First-principles data

t-Hf0.25Zr0.75O2:Y (P42/nmc) with 6.25% Y on the cation sublattice and 1.56% charge-compensating V_O on the O sublattice, σ = 0, single SQS configuration, Zr23Hf7Y2O63
functional: DFT-LDA
remark: the same calculation in r2SCAN+rVV10 missed its lab check
average clamped static dielectric constant: 37.5
lowest eigenvalue of the clamped static dielectric tensor: 23.2
intermediate principal static dielectric constant (strain-clamped): 42.5
maximum principal static dielectric constant, strain-clamped: 46.9